- zinc-blende BP (F-43m), Hf on B's site: DFT-r2SCAN dNN(Hf–P) at q = +1 2.29 Å, Hf off-site displacement, q = +1 0.88 Å, dNN(Hf–P) at q = 0 2.29 Å, Hf off-site displacement, q = 0 0.98 Å